Calculated properties

CuGaO2 (R3m); SevenNet-l3i5 (machine-learned potential); lowest optical phonon frequency at Γ (imaginary shown as negative): 66.01 cm⁻¹
orthorhombic As1 Cl1 Cu1 In1 (I212121); PET-OMat-S (machine-learned potential); lowest optical phonon frequency at Γ (imaginary shown as negative): 27.32 cm⁻¹
orthorhombic Ca1 Cu1 O1 Se1 (Pmmm); LDA; lowest optical phonon frequency at Γ (imaginary shown as negative): -186.6 cm⁻¹
trigonal Ag6 Au1 Co5 (P3m1); PET-OMat-S (machine-learned potential); lowest optical phonon frequency at Γ (imaginary shown as negative): 17.07 cm⁻¹
TiO2-II (Pbcn), -0.8% [001] uniaxial strain; GFN1-xTB (tight binding); lowest optical phonon frequency at Γ (imaginary shown as negative): 140.9 cm⁻¹
TaTi2W4Al (P4/mmm); MACE-MPA-0 (machine-learned potential); lowest optical phonon frequency at Γ (imaginary shown as negative): 45.61 cm⁻¹
TaNbAs2 (Imm2); optB88-vdW; lowest optical phonon frequency at Γ (imaginary shown as negative): 126.3 cm⁻¹
Ga1 N1; RPBE; lowest optical phonon frequency at Γ (imaginary shown as negative): 136.0 cm⁻¹; ε∞ (isotropic average): 6.096; static refractive index n(0) averaged over directions: 2.469; vs experimental value: electronic permittivity = 5.2 (wurtzite, averaged over three Cartesian directions), refractive index = 2.33 (wurtzite, visible range)
α-cristobalite GeO2; GGA-PBEsol; lowest optical phonon frequency at Γ (imaginary shown as negative): 69.83 cm⁻¹
hexagonal ordered GaSe0.5S0.5 (P-6m2); PBEsol+D3; lowest optical phonon frequency at Γ (imaginary shown as negative): 24.38 cm⁻¹
orthorhombic Hf1 N4 V1 Zr2 (Pmm2); PET-OMat-S (machine-learned potential); lowest optical phonon frequency at Γ (imaginary shown as negative): 97.59 cm⁻¹
GeSi7 (P-43m), -0.75% biaxial strain in the (001) plane; PET-OMat-S (machine-learned potential); lowest optical phonon frequency at Γ (imaginary shown as negative): 122.7 cm⁻¹
Cu1 Te1, freestanding sheet, ε_biax = +0.5% in plane; GGA-PBEsol; lowest optical phonon frequency at Γ (imaginary shown as negative): 69.61 cm⁻¹
monoclinic Ge1 Si2 (C2/m), +3.6% [100] uniaxial strain; LDA; lowest optical phonon frequency at Γ (imaginary shown as negative): 106.0 cm⁻¹
trigonal Cd3 Mg1 Se2 Te2 (P3m1); GGA-PBE; lowest optical phonon frequency at Γ (imaginary shown as negative): 27.47 cm⁻¹
Hf2V2GeSi (P4mm); PET-OMat-S (machine-learned potential); lowest optical phonon frequency at Γ (imaginary shown as negative): 102.9 cm⁻¹
cubic Bi1 Ca3 N1 (Pm-3m), in the unit cell of Sr3NBi; r²SCAN; lowest optical phonon frequency at Γ (imaginary shown as negative): 53.50 cm⁻¹
Cd1 Te1, +1.2% [001] uniaxial strain; PBE+D3(BJ); lowest optical phonon frequency at Γ (imaginary shown as negative): 140.1 cm⁻¹
tetragonal O8 Si2 Ta1 Y1 (I-4m2); GGA-PBEsol; lowest optical phonon frequency at Γ (imaginary shown as negative): 113.7 cm⁻¹; ε∞ (isotropic average): 4.191; static refractive index n(0) averaged over directions: 2.047; refractive index difference ne − no: 0.082
Be4Se3S (P-43m), -2% biaxial strain in the (111) plane; GFN1-xTB (tight binding); lowest optical phonon frequency at Γ (imaginary shown as negative): 167.7 cm⁻¹
hexagonal Ag1 B1 Pb1 (P63/mmc); PET-OMAD-S (machine-learned potential); lowest optical phonon frequency at Γ (imaginary shown as negative): -245.0 cm⁻¹
cubic CaZrO3 (Pm-3m); PET-OMat-S (machine-learned potential); lowest optical phonon frequency at Γ (imaginary shown as negative): -169.7 cm⁻¹
xenotime YPO4 (I41/amd), +6.75% shear strain between [100] and [001]; PET-MAD-S 1.6 (machine-learned potential); lowest optical phonon frequency at Γ (imaginary shown as negative): 107.3 cm⁻¹
hcp Ag (P63/mmc); PET-MAD-S 1.6 (machine-learned potential); lowest optical phonon frequency at Γ (imaginary shown as negative): 66.91 cm⁻¹